DFT results

Within DFT-PBEsol, a germanium substitutional on arsenic (site 2 of 2) in As₂In₆PSb₃ (P3m1) (on 1 of 6 sublattice sites) is found to have a substitution energy of 0.87 eV. A neutral gold-site vacancy (11-fold site) in AlAu₅Mg (P4/mmm) (28-atom supercell) was studied in DFT-HSE06, where its density of states within about 0.4 eV of the Fermi level equals 0.264 states/eV per atom. the (001) GaSc₂Sn₃ surface (I4₁/amd) (22.6 Å thick film) was studied in DFT-r2SCAN, where its work function equals 4.05 eV. Within vdW-DF-C09, a boron substitutional on germanium in GeHfO₄ (C2/c) (on 1 of 4 sublattice sites) is found to have a net spin moment of the cell of 1 μB and a largest spin moment on one atom of 0.156 μB. Within PET-MAD-S 1.6 (machine-learned potential), Hg₄Pb₄SSe₇ (P3m1) is found to have an elastic Debye temperature of 135.2 K. Within r²SCAN+rVV10, the (100) BaCoO₈Te₂ surface (C2/m) (12.7 Å thick film) is found to have a magnetic moment of 0.25 μB/atom. Within HISS, the (001) InNi₈Sn₂ surface (Immm) (16.4 Å thick film) is found to have a density of states within about 0.2 eV of the Fermi level of 0.448 states/eV per atom. A sheet of Al2S2Se (C2/m) (1 layer) was studied in HISS (remark: doubtful), where its electron affinity equals 2.93 eV. the (100) S₂Zr surface (P2₁/m) (14.4 Å thick film) was studied in DFT-HSE06, where its electron affinity equals 4.61 eV. Al₂InSb₃ (Cmc2₁) was studied in DFT-r2SCAN, where its density equals 4.729 g/cm³, its mean distance to the nearest neighbour equals 2.699 Å, its lattice constant a equals 13.32 Å, its lattice constant b equals 7.692 Å, its lattice constant c equals 7.321 Å and its mean distance from In to its 4 nearest neighbours equals 2.836 Å. A cobalt substitutional on iridium in Cr₄IrMo (F4̄3m) (on 1 of 4 sublattice sites) was studied in MS0, where its density of states within about 0.4 eV of the Fermi level equals 0.942 states/eV per atom, its spin polarisation near the Fermi level equals -9.29 %, its net spin moment of the cell equals 1.417 μB and its largest spin moment on one atom equals 1.735 μB. Within DFT-r2SCAN, the (010) CdPb₅Se₆ surface (C2/m) (6.4 Å thick film) is found to have a surface energy of 0.55 J/m2. Within vdW-DF, a lithium substitutional on tin in B₂F₂O₃Sn (P31m) (on 1 of 8 sublattice sites) (remark: doubtful: it includes the strain energy of another functional's geometry) is found to have a substitution energy of 0.40 eV. A copper substitutional on palladium (11-fold site) in GePd₂ (P31m) (on 1 of 18 sublattice sites) was studied in DFT-PBEsol, where its density of states within about 0.4 eV of the Fermi level equals 0.215 states/eV per atom. SeTeZr₂ (Amm2) was studied in DFT-r2SCAN, where its transverse speed of sound in a polycrystal equals 2.954 km/s and its elastic Debye temperature equals 347.7 K. A selenium substitutional on phosphorus (site 2 of 2) in Cd₂P₃SbSn₂ (C2) (on 1 of 12 sublattice sites) was studied in DFT-HSE06 (remark: doubtful), where its substitution energy equals 0.07 eV.